First-principles data

[r2SCAN, of the electrons alone, at long wavelengths] K₂AgNbO₄ [Amm2]: refractive index = 2.118, birefringence = 0.242
[r2SCAN, of the electrons alone, at long wavelengths] TlAsTe₂ [R3̄m]: refractive index = 5.570, birefringence = 0.155
[r2SCAN, of the electrons alone, at long wavelengths] CsCdScSe₃ [Cmcm]: refractive index = 2.368, birefringence = 0.466
[r2SCAN, of the electrons alone, at long wavelengths] NaLi₃Zr₂N₄ [P3m1]: refractive index = 2.633, birefringence = 0.338
[r2SCAN, of the electrons alone, at long wavelengths] CsLiZrSe₃ [Cmcm]: refractive index = 2.563, birefringence = 0.684
[r2SCAN, of the electrons alone, at long wavelengths] Be₃AlN₃ [R3m]: refractive index = 2.086, birefringence = 0.059
[r2SCAN, of the electrons alone, at long wavelengths] Rb₃UTaO₇ [Cmcm]: refractive index = 1.986, birefringence = 0.221
[r2SCAN, of the electrons alone, at long wavelengths] GeBr₂ [Pnma]: refractive index = 2.115, birefringence = 0.451
[PBEsol, of the electrons alone, at long wavelengths] rock-salt BaO [Fm-3m]: refractive index = 2.069, birefringence = 0.000 [lab value: refractive index = 1.98 (rock-salt, at 589 nm)]
[r2SCAN, of the electrons alone, at long wavelengths] ordered Sn₀.₅Ge₀.₅S [R3m]: refractive index = 2.643, birefringence = 0.566
[r2SCAN, of the electrons alone] HfZrSe₃S₃ [Pm]: refractive index = 2.962, birefringence = 0.896
[r2SCAN, of the electrons alone, at long wavelengths] NaAcTi₂O₆ [Amm2]: refractive index = 2.346, birefringence = 0.020
[r2SCAN, of the electrons alone, at long wavelengths] CsKHfO₃ [I4mm]: refractive index = 1.816, birefringence = 0.091
[r2SCAN, of the electrons alone, at long wavelengths] BaTeO3 [R3m]: refractive index = 2.180, birefringence = 0.148
[r2SCAN, of the electrons alone] Li₂HfF₆ [P3̄1m]: refractive index = 1.493, birefringence = 0.007
[r2SCAN, of the electrons alone, at long wavelengths] Na₂Ca(CO₃)₂ [R3̄]: refractive index = 1.555, birefringence = 0.141 [lab value: Na2Ca(CO3)2 (nyerereite, Cmc21): refractive index = 1.5345 (single crystal, at 589 nm, greatest principal value, natural, K-bearing)]
[r2SCAN, of the electrons alone, at long wavelengths] hexagonal BaCl₂: refractive index = 1.755, birefringence = 0.021 [lab value: BaCl2 (α, Pnma): refractive index = 1.73 (at 589 nm)]
[r2SCAN, of the electrons alone, at long wavelengths] Rb₂WMo₂O₁₀ [P2₁2₁2₁]: refractive index = 1.840, birefringence = 0.227
[PBEsol, of the electrons alone, at long wavelengths] Sb₂SiO₅ [C2/c]: refractive index = 1.952, birefringence = 0.292
[r2SCAN, of the electrons alone, at long wavelengths] RbTaMoO₆ [Cc]: refractive index = 2.079, birefringence = 0.105
[r2SCAN, of the electrons alone, at long wavelengths] ThTi₂O₆ [C2/c]: refractive index = 2.290, birefringence = 0.219
[r2SCAN, of the electrons alone, at long wavelengths] KBaScF₆ [Imm2]: refractive index = 1.523, birefringence = 0.006
[r2SCAN, of the electrons alone, at long wavelengths] MoTe₂O₇ [P2₁/c]: refractive index = 2.096, birefringence = 0.137
[r2SCAN, of the electrons alone, at long wavelengths] LiAlF₄ [C2/m]: refractive index = 1.255, birefringence = 0.016
[r2SCAN, of the electrons alone] TlLuS₂ [R3̄m]: refractive index = 2.593
[PBEsol, of the electrons alone, at long wavelengths] KTaB2O6 [Pmc21]: refractive index = 1.825, birefringence = 0.077
[r2SCAN, of the electrons alone, at long wavelengths] KCa₄(BO₃)₃ [Amm2]: refractive index = 1.729, birefringence = 0.079
[r2SCAN, of the electrons alone, at long wavelengths] Pr₄O₅Se [Pm]: refractive index = 2.189, birefringence = 0.029
[r2SCAN, of the electrons alone, at long wavelengths] Y2Ti3MoO12 [P21/c]: refractive index = 2.379, birefringence = 0.205
[r2SCAN, of the electrons alone] FeSi₄P₄ [P1]: refractive index = 3.829, birefringence = 0.183
[r2SCAN, of the electrons alone, at long wavelengths] alpha-NbO2 [I41/a]: refractive index = 3.119, birefringence = 0.035
[r2SCAN, of the electrons alone] Ag₂PbBr₄ [P4/mmm]: refractive index = 2.364, birefringence = 0.128